Simulation summary

SnO₂ glass, reaction Sn-O + HCl → Sn-Cl + H-O of one molecule with one Sn-O bond, in the product, at one 1.97 Å Sn–O bond picked for a low product, with the attacked Sn bonded to 5 O, and the leaving O to 2 Sn at 142° to the bond by r²SCAN+rVV10 (remark: a learned potential made the glass; other bonds change too; the molecule falls apart with no barrier; the attacked bond doesn't fully break) → Bader effective charge of the Sn being attacked 2.52 e, partial charge (Bader) on the leaving O -1.31 e, Bader charge of the molecule-derived Cl -0.59 e, AIM charge on the hydrogen atom being transferred 0.65 e
ZnSnO₃ glass, reaction Sn-O + H2 → Sn-H + H-O of one molecule with one Sn-O bond, reacting Sn–O bond of 2.11 Å, one selected for a low-lying TS, attacked Sn 6-fold coordinated by O, leaving O with 1 Zn and 2 Sn neighbours at 116° and 133° to the bond, product state by r²SCAN+rVV10 (remark: a learned potential made the glass; other bonds change too; reducing the cations instead may be far more favourable; the molecule falls apart with no barrier) → Bader effective charge of the Sn being attacked 2.40 e, partial charge (Bader) on the leaving O -1.29 e, Bader charge of the molecule's attacking hydrogen -0.39 e, AIM charge on the hydrogen atom being transferred 0.62 e